Computed values

Compound; Case; Method; Remark; Result
amorphous Si3N4 surface with 4.3 NH2 nm⁻² and 4.3 NH nm⁻²; "reaction [C4H11N]* + MoCl5 → [C4H11N]·MoCl5 at a full inhibitor layer of butylamine (bound by BuNH2 → C4H11N*; 1.7 per nm²), less one molecule per cell,, at a gas pressure of 10 Pa, in a 1.16 nm² simulation cell"; transition-state theory on optB88-vdW//r²SCAN+rVV10; "not checked against measurements; its edge-sharing tetrahedra may be unusually reactive; one patch of a glass that a learned potential made; the slab has a lower form; with estimated vibrations"; "log10(r_net / s⁻¹) per site at 250 °C, competing reactions neglected -7.3; log10(r_net / s⁻¹) per site at 400 °C, competing reactions neglected -3.3; log10(r_net / s⁻¹) per site at 550 °C, competing reactions neglected -2.9"
amorphous SiO2 with 4.1 OH/nm²; "reaction O-[C3H9Si]* + HfCpCl3 → O-Hf(C5H5)Cl2* + [C3H9Si]Cl (HfCpCl3 = trichloro(cyclopentadienyl)hafnium) at a full inhibitor layer of (dimethylamino)trimethylsilane (bound by SiMe3(NMe2) + H* → SiC3H9* + C2H7N; 2.8 per nm²), at a gas pressure of 10 Pa, in a 1.45 nm² simulation cell"; transition-state theory on HSE06-D3(BJ)//r²SCAN+rVV10; "not checked against measurements; one patch of a glass that a learned potential made; the slab has a lower form; with estimated vibrations"; "log10(r_net / s⁻¹) per site at 150 °C, competing reactions neglected -19.2; log10(r_net / s⁻¹) per site at 250 °C, competing reactions neglected -16.0; log10(r_net / s⁻¹) per site at 350 °C, competing reactions neglected -13.9"
bare Ru(0001); "reaction [C4H9S]* + Hf(NMe2)4 → NMe2* + [C4H9S]Hf(NMe2)3 (Hf(NMe2)4 = tetrakis(dimethylamido)hafnium) at a full inhibitor layer of butanethiol (bound by BuSH → C4H9S* + ½ H2; 5.7 per nm²), less one molecule per cell,, 1.57 nm² cell, gas at 10 Pa"; transition-state theory on rev-vdW-DF2//r²SCAN+rVV10; "not checked against measurements; from a constrained structure, not a true saddle; the final products' energy is unknown; with estimated vibrations"; "log10(r_net / s⁻¹) per site at 150 °C, competing reactions neglected -58.2; log10(r_net / s⁻¹) per site at 250 °C, competing reactions neglected -48.4; log10(r_net / s⁻¹) per site at 350 °C, competing reactions neglected -41.6"
bare W(110); "reaction Mo(CO)6 → Mo(CO)5* + CO* at a full inhibitor layer of trimethylamine (bound by NMe3 → C3H8N* + ½ H2; 3.4 per nm²), 1.48 nm² cell, gas at 10 Pa"; transition-state theory on rev-vdW-DF2//r²SCAN+rVV10; "not checked against measurements; from a constrained structure, not a true saddle; other bonds change too; the inhibitors move aside, over an unknown barrier; the top may be a constrained point on the way into the layer; with estimated vibrations"; "log10(r_net / s⁻¹) per site at 150 °C, competing reactions neglected -8.6; log10(r_net / s⁻¹) per site at 250 °C, competing reactions neglected -7.4; log10(r_net / s⁻¹) per site at 350 °C, competing reactions neglected -6.5"